Computed values

crystal; space group; system; theory; remark; result
hexagonal Ti4ZnSiC2; P-6m2; -; PET-OMat-S (machine-learned potential); -; "elastic stiffness coefficient c44 73.50 GPa; Voigt-Reuss-Hill Poisson ratio ν_VRH 0.238; longitudinal wave velocity of the polycrystalline aggregate 7.240 km s⁻¹; aggregate shear-wave velocity VS 4.246 km s⁻¹; Debye temperature from elastic constants 589.8 K"
SrZn2P2; P-3m1; at 12 GPa; vdW-DF-C09; -; harmonic average of the effective mass of holes over crystal directions 0.205 m0
AuIn2; Fm-3m; -0.5% biaxial strain in the (110) plane; DFT (PBEsol); -; "N(E) within ~0.2 eV of EF 0.344 states/eV per atom; mean Fermi velocity ⟨vF⟩ 11.52 10⁵ m/s; E_strain 0.137 meV atom⁻¹; mean in-plane normal stress in the tension-positive convention -0.317 GPa"
monoclinic CuAl5; C2/m; -; r2SCAN meta-GGA; -; theoretical band gap 0.00 eV
WNbGeSi3; Cm; -; HSE06 hybrid DFT; -; volume per atom 14.3 Å³/atom
In4Sb3Bi; Amm2; -; SOGGA; without LO-TO splitting; maximum zone-center phonon frequency (no LO-TO splitting) 172 1/cm
rhombohedral AlZrCN; R3m; -; DFT-LDA; -; N(E) within ~0.2 eV of EF 0.051 states/eV per atom
rhombohedral Zn3Si5; R-3m; -; MACE-MPA-0 (machine-learned potential); -; volume per atom 15.8 Å³/atom
Ba2SrRuS6; I4/m; -; DFT (PBEsol); without LO-TO splitting; maximum zone-center phonon frequency (no LO-TO splitting) 354 1/cm
orthorhombic Al2PAs; Pmc2_1; uniaxial strain ∥ [100]: +0.5%; DFT (PBEsol); -; "E_strain 0.179 meV atom⁻¹; uniaxial stress σ (positive in tension) 0.563 GPa"
Ti2Pt2InBi; I-42d; -; AM05; -; volume per atom 20.1 Å³/atom
orthorhombic SrPtGeSi2; Fmm2; -; HSE06 hybrid DFT; -; "N(E) within ~0.4 eV of EF 0.261 states/eV per atom; highest Γ-point phonon frequency of the simulation cell 410.1 1/cm"
tetragonal MgAuPd2; P4/mmm; -; EAM (force field); -; bulk modulus K 136 GPa
orthorhombic MgTi; Cmme; -; EAM (force field); doubtful: it relaxed to a cell whose proportions differ from the given one's by over 8%; volume per atom 20.1 Å³/atom
TlBiSTe; R3m; -; DFT (PBEsol); -; lowest q = 0 optical phonon frequency ν_opt (minus sign if imaginary) 45.27 1/cm
LaHO2; P21/m; -; DFT (PBEsol); -; theoretical band gap 3.84 eV
monoclinic Ru2PtCuAl2; C2; -; AM05; -; volume per atom 13.5 Å³/atom
CdZn3S3Se; P3m1; -; DFT-LDA; -; harmonic average of the effective mass of holes over crystal directions 0.311 m0
tetragonal niobium digermanide; I4/mmm; -; r2SCAN meta-GGA; -; bulk modulus K 152 GPa
Ag2Pd2AuSn; P1; -; DFT (PBEsol); -; "longitudinal wave velocity of the polycrystalline aggregate 3.984 km s⁻¹; aggregate shear-wave velocity VS 1.730 km s⁻¹; Debye temperature from elastic constants 228.2 K"
hexagonal AuCuSc2O4; P-6m2; at 4 GPa; DFT (PBEsol); without LO-TO splitting; maximum zone-center phonon frequency (no LO-TO splitting) 744 1/cm
trigonal SrAu2AgZn2; P-3m1; -; DFT (PBEsol); without LO-TO splitting; maximum zone-center phonon frequency (no LO-TO splitting) 177 1/cm
monoclinic SbNO; Cc; -; r2SCAN+D4; -; "ε∞ (isotropic average) 3.906; orientationally averaged refractive index in the long-wavelength limit 1.976"
tetragonal Ga2AlSb3; I-4m2; [100] axis strained by +3.6%, remaining dimensions unchanged; r2SCAN meta-GGA; -; "E_strain 11.36 meV atom⁻¹; uniaxial stress σ (positive in tension) 3.414 GPa"